Computed values

amorphous ternary oxide containing gallium and zinc in a mole ratio of 1 to 1, Ga atom (neighbours O at 1.81, 1.83, 1.85 and 1.87 Å; nearest metal Zn at 3.17 Å; 2.56 Å from the defect) at interstitial H (charge +1; as a hydroxyl; nearest metals Ga at 2.4 Å, Zn at 2.5 Å, Ga at 2.6 Å, Zn at 3.1 Å and Zn at 3.1 Å) / r2SCAN (remark: not checked against measurements; a learned potential made the glass; includes a lasting rearrangement of the glass; without the cell's charged background, about 0.2 eV higher per unit of positive charge; with the core hole its sign may differ) / Ga 1s BE shift (initial state only) vs. mean Ga BE of the defect-free film: 0.10 eV / ΔE_B(Ga 1s, initial state) with respect to the same site in the defect-free cell: 0.30 eV